wurtzite ZnO (space group P63mc), Ag on Zn's site next to N on O's site, charge +3, spin 1/2, about Cs symmetry, nucleus: Zn with 3 O at 1.89 to 1.93 Å, 2.82 Å from the atom with the most spin, mean of 2 alike by HSE06 hybrid DFT => eQV_zz/h (⁶⁷Zn) 54.9 MHz, asymmetry parameter of the electric-field-gradient (EFG) tensor 0.20, Voronoi spin population of the atom 0.009 electrons, integrated s spin density inside the atomic PAW sphere 0.001 electrons, p-orbital spin population in the atom's PAW sphere 0.003 electrons, atomic d spin population ρ_d (PAW sphere) 0.003 electrons
cobalt (space group Fm-3m), freestanding 2.94 nm thick membrane with (100) surface orientation, made, at 300 K, for charge transport in the [011] direction in a slab of 17 atomic planes by DFT (PBEsol) (remark: not checked against measurements; a lower magnetic state may have been missed) => width-normalized ballistic conductance at ΔE_F = -0.2 eV 52.6 G₀/nm, width-normalized ballistic conductance at ΔE_F = -0.1 eV 54.3 G₀/nm, width-normalized ballistic conductance at ΔE_F = +0.1 eV 56.8 G₀/nm, width-normalized ballistic conductance at ΔE_F = +0.2 eV 57.2 G₀/nm
reactant complex of the gas-phase reaction Hf(CH3O)(MeCp)2(CH3) + B(OH)(OSiH3)2 → Hf(OB(OSiH3)2)(CH3O)(MeCp)2 + CH4, singlet; second reactant: a molecular model of boron's hydroxyl; surface modeled: silica by PBE0-D3(BJ)//ωB97X-D3(BJ) (remark: not checked against measurements) => ΔH(298 K) relative to separated reactants -65.4 kJ mol⁻¹
aqueous cleavage of the Si-P bond of SiF3-PH2 (a cluster model of phosphorus-doped silicon) by HF, associative attack at 1 molar etchant, with 3 more water molecules included explicitly by ωB97M-V/C-PCM//B3LYP-D4 (remark: this method missed its lab check) => ΔG(INT3, adduct) vs. separated reactants at 25 °C -65.4 kJ mol⁻¹, free-energy change at 25 °C on going from the separated reactants to the fourth transition state (in which Si–P breaks and H is transferred) -42.2 kJ mol⁻¹, Gibbs free energy of the product complex relative to the separated reactants at 25 °C -81.9 kJ mol⁻¹
anatase (titanium dioxide), yttrium incorporated on the titanium sublattice, spin state with total moment 1 μB for defect charge 0 and 0 μB for defect charge -1 by r2SCAN meta-GGA (remark: the same atoms are lower as another defect; such barriers missed their lab check, and real ones can be far lower) => classical thermal barrier for electron capture from the 1D configuration-coordinate model, starting charge state 0 0.20 eV
(101) surface of α-cristobalite SiO2 with 4.9 Q³ silanols/nm², band of the Si-O stretch of OH bonded to Si (mixed with the bend of OH bonded to Si; motion of the slab's own bonds; 10 modes per cell) at the reacting site before the step O-H* + HfCp2Cl2 → O-Hf(C5H5)2Cl* + HCl, 1.6 nm² supercell by r2SCAN+rVV10 (remark: not checked against measurements) => integrated IR absorption intensity per cell, polarised along the surface normal 840 km/mol
amorphous Ga-Zn oxide (Ga:Zn = 2:1), O atom (bonded to 3 Ga and 1 Zn; to 2 Ga and 2 Zn without the defect; 2.42 Å from the defect) at an O vacancy holding one H (charge +1; as H on metal; the missing O was bonded to 3 Ga; nearest metals Ga at 1.8 Å, Ga at 1.9 Å, Ga at 2.8 Å, Ga at 3.5 Å and Ga at 3.7 Å) by LAK on r2SCAN geometries (remark: such values missed their lab check; a learned potential made the glass; includes a lasting rearrangement of the glass) => ¹⁷O quadrupole coupling constant (C_Q) -1.74 MHz
bare Cu(100), Cl atom (bonded to Si, and to Cu of the surface) of intact adsorbed SiMe3Cl, coverage 0.99 per nm² by PBEsol ΔSCF on r2SCAN+rVV10 geometries (remark: its lab check passed, but had no case like this) => BE(Cl 2p3/2) relative to the Fermi edge with single-line experimental calibration 199.80 eV